Computed values

Task: estimate the PBE result for the (010) surface of Ga3Sn (Cm) (5.2 Å film).
Answer: mean nearest-neighbour distance 2.607 angstrom, film thickness t from the outermost nuclear positions 2.854 angstrom and minimum nearest-neighbour distance 2.553 angstrom

Q: What does PBE+D3(BJ) give for a freestanding sheet of SnMoS2Se2 (#8) (N = 2 layers)?
A: The mean nearest-neighbour distance is 2.494 angstrom, the distance between the outermost atomic planes is 9.174 angstrom and the mean layer spacing is 5.795 angstrom.

Task: estimate the PBE result for the TiMo5(101) surface (#123) (6.0 Å thick layer).
Answer: mean nearest-neighbour distance 2.561 angstrom, film thickness t from the outermost nuclear positions 4.619 angstrom and minimum nearest-neighbour distance 2.495 angstrom

Task: estimate the r2SCAN result for a freestanding sheet of Al4In2Te3Se3.
Answer: mean nearest-neighbour distance 2.547 angstrom, distance between the outermost atomic planes 5.345 angstrom, unit-cell edge length a 4.001 angstrom, unit-cell edge length b 20.84 angstrom, average nearest-neighbor distance around In (CN = 4) 2.723 angstrom and average nearest-neighbor distance around Al (CN = 4) 2.590 angstrom

Task: estimate the PBE result for a freestanding sheet of Ge3AsP2.
Answer: mean nearest-neighbour distance 2.392 angstrom, distance between the outermost atomic planes 5.073 angstrom, unit-cell edge length a 3.713 angstrom, unit-cell edge length b 21.66 angstrom, average nearest-neighbor distance around P (CN = 3) 2.384 angstrom and average nearest-neighbor distance around As (CN = 3) 2.472 angstrom

Task: estimate the r2SCAN result for the (100) surface of KAg2AsO4 (I-42m) (8.8 Å film).
Answer: mean nearest-neighbour distance 1.966 angstrom, film thickness t from the outermost nuclear positions 7.744 angstrom and minimum nearest-neighbour distance 1.690 angstrom

Task: estimate the r²SCAN+D3(BJ) result for a freestanding sheet of bismuth tellurium iodide (#156) (N = 3 layers).
Answer: mean nearest-neighbour distance 3.117 angstrom, distance between the outermost atomic planes 17.93 angstrom and mean layer spacing 7.071 angstrom

Q: What does PBEsol give for a freestanding sheet of Y3BiO4Cl4?
A: The mean nearest-neighbour distance is 2.481 angstrom, the distance between the outermost atomic planes is 5.251 angstrom, the unit-cell edge length a is 5.321 angstrom, the average nearest-neighbor distance around Bi (CN = 4) is 2.264 angstrom and the average nearest-neighbor distance around Y (CN = 4) is 2.207 angstrom.

Task: estimate the rev-vdW-DF2 result for a freestanding sheet of Fe2PCl (#99) (N = 2 layers) (remark: doubtful).
Answer: mean nearest-neighbour distance 2.186 angstrom, distance between the outermost atomic planes 7.483 angstrom and mean layer spacing 5.005 angstrom

Task: estimate the PBEsol result for the ZrNi4As2(001) surface (#136) (7.4 Å thick layer).
Answer: mean nearest-neighbour distance 2.366 angstrom, film thickness t from the outermost nuclear positions 5.916 angstrom and minimum nearest-neighbour distance 2.279 angstrom

Q: What does PBEsol give for the CoFe(010) surface (#65) (4.0 Å thick layer)?
A: The mean nearest-neighbour distance is 2.364 angstrom, the film thickness t from the outermost nuclear positions is 2.048 angstrom and the minimum nearest-neighbour distance is 2.306 angstrom.

Q: What does PBEsol give for the rutile osmium(IV) oxide(100) surface (11.2 Å thick layer)?
A: The mean nearest-neighbour distance is 1.943 angstrom, the film thickness t from the outermost nuclear positions is 10.98 angstrom and the minimum nearest-neighbour distance is 1.927 angstrom.